Calculated properties

According to r2SCAN-D4//ωB97X-D3(BJ), gaseous VO2 (name: vanadium dioxide) (remark: not checked against measurements; the double hybrid and the other functionals disagree) has an ionisation energy (vertical) of 8.90 eV.
At the PBE0-D3(BJ)//ωB97X-D3(BJ) level, gaseous SF3Br (name: bromotrifluorosulfur) (remark: not checked against measurements) shows an ionisation energy (vertical) of 11.56 eV, an EA_vert of 1.08 eV, an adiabatic EA of 2.54 eV and an anion vertical detachment energy of 3.72 eV.
According to PBE0-D3(BJ)//ωB97X-D3(BJ), gaseous SiH3Ph (name: phenylsilane) (remark: not checked against measurements) has an ionisation energy (vertical) of 9.14 eV and an AIE of 8.92 eV.
At the ωB97M-V//ωB97X-D3(BJ) level, gaseous Mo(NMe2) (name: (dimethylamido)molybdenum) (remark: not checked against measurements) shows an ionisation energy (vertical) of 6.19 eV, an AIE of 6.14 eV, an EA_vert of 0.59 eV, an adiabatic EA of 0.66 eV and an anion vertical detachment energy of 0.66 eV.
At the r2SCAN-D4//ωB97X-D3(BJ) level, gaseous Ge(NMe2) (name: (dimethylamido)germanium) (remark: not checked against measurements) shows an ionisation energy (vertical) of 6.62 eV, an AIE of 6.57 eV and an EA_vert of 0.24 eV.
According to B2GP-PLYP-D3(BJ)//ωB97X-D3(BJ), gaseous CF3CH2OH (name: 2,2,2-trifluoroethanol) has an ionisation energy (vertical) of 11.86 eV and an AIE of 11.01 eV.
At the B2GP-PLYP-D3(BJ)//ωB97X-D3(BJ) level, gaseous Ru(CO)3(PMe3) (name: tricarbonyl(trimethylphosphine)ruthenium) (remark: not checked against measurements) shows an ionisation energy (vertical) of 7.73 eV, an AIE of 6.91 eV, an EA_vert of 0.73 eV, an adiabatic EA of 1.34 eV and an anion vertical detachment energy of 2.13 eV.
At the CCSD(T)//ωB97X-D3(BJ) level, gaseous AlFCl (name: chlorofluoroaluminium) (remark: not checked against measurements) shows an ionisation energy (vertical) of 9.11 eV, an EA_vert of 1.81 eV, an adiabatic EA of 2.20 eV and an anion vertical detachment energy of 2.67 eV.